1. ZrGeO4 (I41/a): HSE06 formation energy per atom -2.66 eV/atom
2. HfTi2V2N5 (I4/mmm): MACE-MPA-0 (machine-learned potential) formation energy per atom -1.49 eV/atom
3. NiTaTi2 (P4/mmm): r2SCAN formation energy per atom -0.18 eV/atom
4. TaMn2Si (Fm-3m): HSE06 (remark: doubtful: it includes the strain energy of another functional's geometry) formation energy per atom 0.31 eV/atom